First-principles data

Ta(110) with Mg in a quarter of its top layer | r2SCAN+rVV10 (remark: the added element's arrangement is assumed) | work function 4.43 eV
Cu(100) with Au in a quarter of its top layer | RPBE (remark: the added element's arrangement is assumed) | work function 4.50 eV
one layer of pseudomorphic Ni on Ru(0001) | RPBE (remark: the added element's arrangement is assumed) | work function 4.54 eV
NiSi2, (335)-oriented surface, fluorite structure, unreconstructed, terrace ending in a whole Si-Ni-Si layer, vicinal to (111), lowest-energy edge termination in PBEsol at midway chemical potentials, whose least coordinated atom is Si with 5 neighbours, stoichiometric | GGA-PBEsol (remark: not checked against measurements) | work function 4.82 eV